Computed values

DFT (PBEsol) run on aluminium monoxycarbide [No. 115], +2% biaxial strain in the (001) plane finished: energy difference ΔE with respect to the unstrained lattice = 5.682 meV atom⁻¹, ⟨σ∥⟩ (tension positive) = 4.119 GPa